Simulation summary

compound  space group  system  method  remark  calculated electronic band gap [eV]
AgIn$_{3}$As$_{2}$Te$_{2}$  P$\bar{4}$m2  +2.25% shear strain between [001] and [100]  HSE06  doubtful: the gap is so narrow that the bands may be crossed or inverted  0.11
C$_{6}$H$_{6}$In$_{2}$Cl$_{2}$Se$_{4}$  P$\bar{1}$  at 1 GPa  HSE06+D3  -  4.04